Computed values

Within LAK on r2SCAN geometries, an O atom (neighbours In at 2.05 Å (which has 4 O), In at 2.20 Å (6 O), In at 2.45 Å (6 O), In at 2.49 Å (6 O); 2.19 Å from the defect) at an O vacancy (charge +2; the missing O was bonded to 2 In and 2 Zn; nearest metals In at 2.2 Å, Zn at 2.2 Å, In at 2.3 Å, Zn at 2.8 Å and Zn at 3.4 Å) in a-InZnO (In:Zn = 1:2) (remark: such values missed their lab check; a learned potential made the glass) is found to have a quadrupole coupling C_Q of ¹⁷O of 4.46 MHz and a field-gradient asymmetry η of 0.48.
Within r2SCAN, an O atom (bonded to 1 Ga and 3 Zn; to 1 Ga and 2 Zn without the defect; 2.70 Å from the defect) at interstitial H (charge -1; as a hydroxyl; nearest metals Zn at 2.2 Å, Zn at 2.4 Å, Zn at 2.4 Å, Zn at 2.5 Å and Zn at 2.6 Å) in amorphous Ga-Zn oxide (Ga:Zn = 1:2) (remark: such values missed their lab check; a learned potential made the glass; metals trap two of the electrons, and in HSE06 such forms are almost never as stable as charge +1; includes a lasting rearrangement of the glass) is found to have a quadrupole coupling C_Q of ¹⁷O of -3.12 MHz and a field-gradient asymmetry η of 0.64.
An O atom (bonded to 1 Ga and 3 Zn; to 1 Ga and 2 Zn without the defect; 3.58 Å from the defect) at interstitial H (charge -1; as a hydroxyl; nearest metals Zn at 2.6 Å, Zn at 2.7 Å, In at 3.0 Å, Ga at 3.5 Å and In at 3.8 Å) in amorphous InGaZnO4 of low density (4.75 g/cm³) was studied in HSE06 on r2SCAN geometries (remark: such values missed their lab check; a learned potential made the glass; the structure isn't a minimum in HSE06; metals trap two of the electrons, and in HSE06 such forms are almost never as stable as charge +1; includes a lasting rearrangement of the glass), where its quadrupole coupling C_Q of ¹⁷O equals -3.59 MHz.
Within HSE06 on r2SCAN geometries, an O atom (bonded to 3 Ga; to 3 Ga and 1 Zn without the defect; 2.67 Å from the defect) at an O vacancy (charge +2; the missing O was bonded to 3 Ga; nearest metals Ga at 2.1 Å, Ga at 2.1 Å, Ga at 2.6 Å, Ga at 2.8 Å and Zn at 2.9 Å) in amorphous Ga-Zn oxide (Ga:Zn = 2:1) (remark: such values missed their lab check; a learned potential made the glass) is found to have a quadrupole coupling C_Q of ¹⁷O of 6.51 MHz.
Within r2SCAN, an O atom (bonded to 4 In; 3.24 Å from the defect) at interstitial H (charge -1; as a hydroxyl; nearest metals In at 2.5 Å, In at 2.5 Å, In at 2.7 Å, Zn at 2.8 Å and In at 2.9 Å) in a-InZnO (In:Zn = 1:1) (remark: such values missed their lab check; a learned potential made the glass; it may ionize in a larger cell; metals trap two of the electrons, and in HSE06 such forms are almost never as stable as charge +1) is found to have a quadrupole coupling C_Q of ¹⁷O of 2.78 MHz and a field-gradient asymmetry η of 0.71.
An O atom (bonded to 2 In and 1 Ga at 1.81 to 2.18 Å) in In-Ga-Zn oxide (amorphous, 2:3:1 metal atomic ratio) (defect-free quenched configuration #8) was studied in HSE06 on r2SCAN geometries (remark: such values missed their lab check; a learned potential made the glass), where its quadrupole coupling C_Q of ¹⁷O equals 5.76 MHz.
Within HSE06 on r2SCAN geometries, an O atom (bonded to 1 Ga and 3 Zn; 3.19 Å from the defect) at an O vacancy (charge +2; the missing O was bonded to 1 Ga and 3 Zn; nearest metals Ga at 2.1 Å, Zn at 2.7 Å, Zn at 2.8 Å, Zn at 2.9 Å and Ga at 3.2 Å) in a-GaZnO (Ga:Zn = 1:1) (remark: such values missed their lab check; a learned potential made the glass; includes a lasting rearrangement of the glass) is found to have a quadrupole coupling C_Q of ¹⁷O of 2.28 MHz.
Within LAK on r2SCAN geometries, an O atom (bonded to 3 Ga; 2.82 Å from the defect) at an O vacancy holding one H (charge +1; as H on metal; the missing O was bonded to 2 Ga and 1 Zn; nearest metals Ga at 1.7 Å, Zn at 2.0 Å, Ga at 2.9 Å, Zn at 3.1 Å and Ga at 3.4 Å) in amorphous Ga-Zn oxide (Ga:Zn = 1:5) (remark: such values missed their lab check; a learned potential made the glass) is found to have a quadrupole coupling C_Q of ¹⁷O of 5.32 MHz.
An O atom (bonded to 3 Ga and 1 Zn; to 2 Ga and 1 Zn without the defect; 3.21 Å from the defect) at interstitial H (charge +1; as a hydroxyl; nearest metals Ga at 2.3 Å, Ga at 2.4 Å, Ga at 2.7 Å, Ga at 3.0 Å and Ga at 3.0 Å) in amorphous In-Ga-Zn oxide (In:Ga:Zn = 1:4:1) was studied in HSE06 on r2SCAN geometries (remark: such values missed their lab check; a learned potential made the glass), where its quadrupole coupling C_Q of ¹⁷O equals -3.58 MHz.
Within HSE06 on r2SCAN geometries, an O atom (bonded to 2 In and 1 Zn at 1.93 to 2.14 Å) in a-InZnO (In:Zn = 5:1) (defect-free quenched configuration #4) (remark: such values missed their lab check; a learned potential made the glass) is found to have a quadrupole coupling C_Q of ¹⁷O of 1.93 MHz.
An O atom (bonded to 2 In and 1 Ga; 1.87 Å from the defect) at interstitial H (charge -1; as a hydroxyl; nearest metals In at 2.5 Å, Ga at 2.6 Å, In at 2.6 Å, In at 2.7 Å and In at 3.3 Å) in a-InGaO (In:Ga = 2:1) was studied in LAK on r2SCAN geometries (remark: such values missed their lab check; a learned potential made the glass; metals trap two of the electrons, and in HSE06 such forms are almost never as stable as charge +1), where its quadrupole coupling C_Q of ¹⁷O equals 4.83 MHz.
An O atom (bonded to 2 In and 1 Ga; 3.56 Å from the defect) at an O vacancy holding one H (charge -1; as H on metal; the missing O was bonded to 1 In and 3 Zn; nearest metals Zn at 1.7 Å, Zn at 1.9 Å, In at 2.0 Å, Zn at 2.1 Å and Zn at 3.3 Å) in In-Ga-Zn oxide (amorphous, 3:1:2 metal atomic ratio) was studied in r2SCAN (remark: such values missed their lab check; a learned potential made the glass; it may ionize in a larger cell; metals trap two of the electrons, and in HSE06 such forms are almost never as stable as charge +1), where its quadrupole coupling C_Q of ¹⁷O equals 5.08 MHz and its field-gradient asymmetry η equals 0.84.